First-principles data

Within r2SCAN, Fe5Pt4 (space group I4/mmm) is found to have a PDOS(EF) of iron 3d orbitals per eV per atom of Fe of 0.66 and a PDOS(EF) of platinum 5d orbitals per eV per atom of Pt of 0.25.